Calculated properties

monoclinic Ni₅Ag₂ (C2/m, no. 12)
functional: EAM (force field)
min. optical phonon freq. at Γ (imag. as negative): 75.01 cm-1

MgHgSe2 (R3m), (11-20) surface, 10.7 Å film
functional: DFT (r2SCAN)
average nearest-neighbour interatomic distance: 2.563 Å
slab thickness between the outermost nuclei: 9.178 Å
minimum nearest-neighbour distance: 2.509 Å

trigonal Ga₅AlN₃P₃ (P3m1, no. 156), N-site C (C_N) (next to 4 Ga), substituted fraction x = 1/12
functional: SevenNet-l3i5 (machine-learned potential)
substitution energy: 1.01 eV

fluorite CdF2 (Fm-3m), (111) surface, 9.5 Å film
functional: HSE06@PBE
electron affinity χ: 4.85 eV
measured: CdF2 (fluorite, Fm-3m): electron affinity = 4 eV (single crystal, photoemission yield)

MoNi (P4/mmm), (101) surface, 10.7 Å film
functional: DFT (PBEsol)
average nearest-neighbour interatomic distance: 2.560 Å
slab thickness between the outermost nuclei: 8.466 Å
minimum nearest-neighbour distance: 2.546 Å

rhombohedral Al₃GaSbAs₃ (R3m, no. 160)
functional: GFN1-xTB (tight binding)
G_VRH: 24.73 GPa
isotropic Young's modulus in the Voigt–Reuss–Hill (VRH) scheme: 63.76 GPa
frequency of the highest optical mode at Γ in the computed cell: 345.3 cm-1
formation energy referenced to the P4̄3m phases of Al₄SbAs₃ and Ga₄SbAs₃: -21.84 meV atom⁻¹
Poisson's ratio νH in the Hill approximation: 0.289
empirical-model Hv: 3.734 GPa

tetragonal MgLa₂Ni₂ (P4/mbm, no. 127)
functional: DFT (PBEsol)
unit-cell edge length a: 7.490 Å
c lattice constant: 3.862 Å
measured: a = 7.645 Å (Mo2FeB2 type)

trigonal NiTeSe (P3m1, no. 156), (112̄0) surface, d_slab = 3.7 Å
functional: DFT (r2SCAN)
electron affinity χ: 4.55 eV